When a Na substitutional (Na_Ge) in diamond-cubic germanium [Fd3̄m, cubic] (charge state -3, Na relaxed off-center, resembling an interstitial–vacancy pair) is calculated with DFT-r2SCAN (remark: rough, as an atom is too loosely held to be harmonic), the stretching force constant between Na and Ge (the nearest Ge among the neighbors of Na and of its starting site) is 2.7 eV/Å², the stretching force constant between Na and Ge (the 2nd to 3rd nearest Ge among the neighbors of Na and of its starting site) is 2.5 eV/Å², the stretching force constant between Na and Ge (the 4th nearest Ge among the neighbors of Na and of its starting site) is 2.4 eV/Å², the stretching force constant between Na and Ge (the 5th nearest Ge among the neighbors of Na and of its starting site) is 0.7 eV/Å² and the stretching force constant between Na and Ge (the 6th to 7th nearest Ge among the neighbors of Na and of its starting site) is 0.6 eV/Å². We ran r²SCAN+rVV10//rev-vdW-DF2 on SiH₃Cl* dissociation to SiH₃* + Cl* on the Ni/Si termination of NiSi(111), EtCp-precovered at 1.9 nm⁻² (supercell area of 1.54 nm²) (remark: the same calculation in rev-vdW-DF2 missed its lab check on clean surfaces' barriers; the clean surface was searched harder than the layer; it binds differently on the clean surface; the clean surface's cell may differ in width) and found that its energy of the transition state less that on the clean surface, both relative to the gas is -0.55 eV. When an O atom (neighbours Zn at 1.97 Å (which has 4 O), In at 2.10 Å (5 O), Zn at 2.10 Å (4 O), In at 2.33 Å (6 O); 1.61 Å from the defect) at an O vacancy (charge +2; the missing O was bonded to 1 In and 2 Zn; nearest metals Zn at 2.0 Å, Zn at 2.1 Å, In at 2.3 Å, Zn at 3.2 Å and In at 3.6 Å) in non-crystalline In-Zn oxide of metal composition In:Zn = 5:1 is calculated with LAK on r²SCAN geometries (remark: such values missed their lab check; a learned potential made the glass; the sign means little, as η is near 1), the quadrupole coupling C_Q of ¹⁷O is 2.44 MHz and the field-gradient asymmetry η is 0.83. We ran PBEsol ΔSCF on HSE06 geometries on an O atom (bonded to 3 Hf at 2.02 to 2.23 Å; 0.6 Å from the defect's centre; 3.7 Å into the amorphous HfO2 from the interface) at an O vacancy (charge +2; 3.7 Å into the amorphous HfO2 from the interface) in a stack of amorphous HfO2 on amorphous InGaZn4O7 (remark: atoms' shifts narrowly missed their lab check; one small model of the interface; includes a wider rearrangement of the stack; atoms move off their sites; the defect has rebonded away from its first site) and found that its core-level O 1s binding-energy shift (relative to the same atom without the defect) is 0.75 eV, its initial-state part of the O 1s shift (relative to the same atom without the defect) is 0.74 eV and its final-state (screening) part of the O 1s shift (relative to the same atom without the defect) is 0.01 eV.